## Bi in Si(001) in the presence of Br (Δμ = −0.1 eV)
VASP (PBE) results
excess surface free energy per unit area: 0.376 J/m^2
chemical potential for surface clearing: -0.938 eV
phase-boundary distance: 0.80 eV
ΔE_seg: -1.85 eV

## As incorporated in Ge(001) at ε = +1% under Sb exposure with Δμ(Sb) = −0.05 eV
Our DFT code (LDA) results
excess surface free energy per unit area: 0.431 J/m^2
averaged surface stress: 0.364 N/m
phase-boundary distance: 0.63 eV
ΔE_seg: -0.546 eV

## NaLaVO4 in #129
r²SCAN, for its lowest face results
surface formation energy per unit area: 0.38 J/m^2
surface IP: 2.81 eV

## Ge incorporated in Si(001) at ε = −4% under Te exposure with Δμ(Te) = −0.42 eV
r²SCAN results
excess surface free energy per unit area: 0.696 J/m^2
chemical potential for surface clearing: -1.07 eV
phase-boundary distance: 0.65 eV
ΔE_seg: -0.0213 eV